According to SCAN0, Cs3Ag2Br [P4/mmm, No. 123] has a calculated band-gap energy of 1.31 eV.
According to PBEsol, Hf2Ta2CN3 [Cmmm, No. 65] (remark: without LO-TO splitting) has a highest optical phonon frequency at Γ of 681 cm-1.